Simulation summary

According to r2SCAN+D3(BJ), AsI3 (#148) (external pressure of 1 GPa) (remark: doubtful) has a longest distance from As to its first shell of neighbours of 2.966 Å and a change in volume of -8.477 %.

According to PBEsol, TlInAsBr (#69) has a longest distance from As to its first shell of neighbours of 2.648 Å.

At the LDA level, In2AlAs2Sb (#44) (uniaxial [001] strain of +1%) shows a longest distance from As to its first shell of neighbours of 2.631 Å and a mean transverse strain of -0.331 %.

At the r2SCAN+D3(BJ) level, AlB3As4 (#44) (external pressure of 3 GPa) shows a longest distance from As to its first shell of neighbours of 2.126 Å and a change in volume of -2.845 %.

At the PBE level, In7GaP4As4 (#25) (-0.8% (001) biaxial strain) shows a longest distance from As to its first shell of neighbours of 2.658 Å and a strain normal to the (001) plane of 0.821 %.

According to PBE, Ga4AlAsPSb3 (#8) (uniaxial [001] strain of +1.5%) has a longest distance from As to its first shell of neighbours of 2.550 Å and a mean transverse strain of -0.257 %.

According to PBEsol, InGaAsSb (#25) (-3% (001) biaxial strain) has a longest distance from As to its first shell of neighbours of 2.622 Å and a strain normal to the (001) plane of 2.957 %.

According to PBE, In3Al2As5 (Cm) (+1.5% biaxial strain in the (100) plane) has a longest distance from As to its first shell of neighbours of 2.714 Å and a strain normal to the (100) plane of -0.982 %.

According to PBEsol, CuMnAs (#25) (-0.5% (001) biaxial strain) has a longest distance from As to its first shell of neighbours of 2.608 Å and a strain normal to the (001) plane of 0.285 %.

According to PBE, CoAuAs2S2 (#4) (-3% (010) biaxial strain) has a longest distance from As to its first shell of neighbours of 2.592 Å and a strain normal to the (010) plane of 2.873 %.

According to PBE, InGaPAs (Cm) (-2.25% biaxial strain in the (001) plane) has a longest distance from As to its first shell of neighbours of 2.628 Å and a strain normal to the (001) plane of 1.761 %.

At the PBE+D3(BJ) level, Sb2AsPF (C2/m) (-1% biaxial strain in the (001) plane) shows a longest distance from As to its first shell of neighbours of 2.711 Å and a strain normal to the (001) plane of 0.773 %.